- orthorhombic EuAl2S4 (europium thioaluminate) (Cccm): r²SCAN 5d-projected electron count per Eu site in the occupied bands 1.2, 4f-projected electron count per Eu site in the occupied bands 7.0, Eu 4f-band center vs. VBM (occupied states) -0.06 eV, 3p-projected electron count per Al site in the occupied bands 1.6, 3p-projected electron count per S site in the occupied bands 4.7, S 3p-band center vs. VBM (occupied states) -4.50 eV
- tetragonal Fe2GeO4 (iron(II) orthogermanate) (I41/a): r²SCAN+U elastic shear modulus 64.6 GPa, Young's modulus of elasticity 174 GPa, Poisson's ratio 0.34, mass per unit volume 5.50 g cm⁻³, bulk modulus 186 GPa, universal anisotropy index A^U 0.06; vs experimental value: Fe2GeO4 (Fd-3m): bulk modulus 196 GPa; Fe2GeO4 (spinel, Fd-3m): density 5.55 g/cm³